compound  symmetry  case  functional  remark  work function [eV]
NiZnAl4  I41/amd, no. 141  (110) face, 8.2 Å film  HSE06  -  4.5
CaAuAl2  Cmcm  (001) surface, 14.0 Å film  r2SCAN  -  4.2
Rb2TaF2Br4  C2/m  (110) surface, 5.9 Å film  vdW-DF2  -  3.6
BaLaAu4  I-4m2  (100) surface, 8.4 Å film  r2SCAN+SOC  -  3.1
Sc3Au2Cu  P4/mmm, no. 123  (110) face, 9.4 Å film  r2SCAN  -  3.7
SrCa8Pd6  R-3, no. 148  (0001) face, 12.0 Å film  r2SCAN  -  2.5
AuInBi  P3m1  (11-20) surface, 9.4 Å film  HSE06  -  4.2
Np2Rh2In  P4/mbm  (100) surface, 3.7 Å film  r2SCAN  -  2.9
PdAu4Ag3  I4/mmm, no. 139  (100) face, 6.1 Å film  HSE12s  -  4.6
TaWS3Se  Cm, no. 8  ultrathin sheet, 1 layer  vdW-DF-cx  doubtful  5.9
Sc3Mn2PdGe3  Amm2  (010) surface, 5.6 Å film  PBEsol  not the ground state  3.4
Hf3ZrN3  R3m, no. 160  (11-20) face, 6.4 Å film  HSE12s  -  3.5